r²SCAN+rVV10 run on 2H-MoTe2, W interstitial defect (W_i) finished: nearest-neighbor W-Mo distance (charge state +2) = 2.47 Å, nearest-neighbor W-Mo distance (charge state +1) = 2.59 Å, nearest-neighbor W-Mo distance (charge state -1) = 2.59 Å